Compound	Space group	System	Theory	Remark	Result
GaHfN2	P3m1	-	r2SCAN	-	theoretical Eg 0.0 eV
TiMn2N	I4/mmm	double counting: fixed, bands: r2scan, kelvin: 600	r²SCAN+DMFT at 600 K with a fixed double counting	-	smaller of the magnetic-ion shares of the valence and conduction band edge states in DMFT, taken as 0 when no gap exists or a wide band sets it 0.00 %
Ba3Zn3Bi4	I-43d	-	r2SCAN	-	ΔEf -0.7 eV per atom
Au3F8	P21/c	-	r²SCAN+rVV10	the magnetic order is undecided	net magnetization 0.1 μB per atom